Computed values

formula & space group & case & method & remark & result \\
\hline
c-BN & - & pair made of a carbon substitutional on boron and a beryllium substitutional on boron, ground-state structure at each charge state q & DD-r2SCAN & the pair may not be bound; not checked against measurements & V_rel (q = -2, EF = VBM) 6.6 Å^3; defect relaxation volume in charge state -2 at EF = E_CBM 5.4 Å^3; minimum dE_f/dε over defect orientations for biaxial tensile strain in the (001) plane, q = -2, EF at the VBM -307 meV/%; largest (most positive) strain derivative of the formation energy among defect orientations, (001) biaxial tension, charge state -2, Fermi level at the valence band maximum -204 meV/%; minimum ∂E_form/∂ε over orientations, uniaxial tension along [110] with lateral relaxation, charge state -2, Fermi level at Ev -204 meV/%; maximum strain derivative of the defect formation energy over orientations, uniaxial tension along [110], charge state -2, Fermi level at the VBM -24 meV/% \\
Cl2 adsorption on the pristine TiN(111) slab with Ti termination & - & coverage 1.08 per nm², reacted: split into 2 × Cl (on Ti), 1 Cl-Cl bond opened & r2SCAN+rVV10 & the slab's magnetism is unchecked; the slab's magnetism is probably much exaggerated & shortest interfacial Cl-Ti bond, adsorbate Cl to substrate Ti 2.49 Å \\
Ru grain-boundary diffusion in the Σ = 11 (113)[1-10] symmetric tilt GB of FCC Ir & - & - & r2SCAN & this method missed its lab check & Arrhenius activation energy for diffusion along [1-10], including any point-defect formation term 2.72 eV; Arrhenius activation energy for diffusion along [33-2], including any point-defect formation term 4.00 eV \\
Ga on As's site near the interface of HfO2 on GaAs(110) & - & 3.1 Å into the GaAs from interface 1, the upper (110) face of GaAs against HfO2, at a site bonded to 4 Ga & HISS & one site in one model; a metastable level in HSE06; includes a wider rearrangement of the stack; not converged with the cell's size; the same calculation in HSE06 missed its lab check & (+2/+1) charge transition level above the VBM of GaAs 0.37 eV \\
aqueous [Hf(C4H2O4)(OH)2(H2O)5] & - & dodecahedral, singlet, ligand bound by 1 carboxyl O; ligand, in any protonation state: maleate & ωB97M-V/SMD//B3LYP-D4 with no outer waters & - & IAO partial charge of Hf 1.71 e; intrinsic atomic orbital charge on the maleate ligand -1.36 e; mean net charge per inner-sphere water molecule in the intrinsic atomic orbital basis 0.13 e; ⟨q_IAO⟩ of the OH ligands -0.50 e; charge of the most positive hydrogen atom in the intrinsic atomic orbital basis 0.432 e \\
zinc-blende GaP & F-43m & Cd on Ga's site next to a vacancy of P, in its lowest form at each charge & DD-r2SCAN & not checked against measurements & (0/1-) level relative to the valence band maximum 1.51 eV; dε(0/-1)/dP, referenced to the VBM -16 meV/GPa; d[EC − ε(0/-1)]/dP -2 meV/GPa \\
adsorbate-free Cu(100) & - & Cl atom (bonded to 4 Cu of the surface) of adsorbed atomic Cl, surface coverage 0.99 nm⁻² & RPBE ΔSCF on r2SCAN+rVV10 geometries & - & Cl 2p3/2 binding energy (referenced to the Fermi level, calibrated to one measured line) 198.74 eV \\
MoS2 in the monolayer limit & - & one impact of a neutral 5 eV F atom, normal incidence, aimed 0.1 Å from the highest Mo atom, path passing 1.77 Å from one top S and 1.80 Å from another, slab at 0 K, depth below the host's highest atom (negative above) & r2SCAN molecular dynamics & one trajectory, not a mean & shortest projectile–atom distance in the 106.8 fs snapshot 1.41 Å; shortest projectile–atom distance in the 251.5 fs snapshot 2.08 Å; shortest projectile–atom distance in the 390.4 fs snapshot 2.26 Å; shortest projectile–atom distance in the 517.7 fs snapshot 1.67 Å; shortest projectile–atom distance in the 661.4 fs snapshot 1.78 Å \\